Calculated properties

Zr2PbSrO6 (I-42m), +3% [100] uniaxial strain, lateral dimensions fixed; PBEsol; hole mass (harmonic mean over directions) 1.732 m_e; energy relative to the unstrained cell 8.465 meV/atom; uniaxial stress, positive in tension 6.796 GPa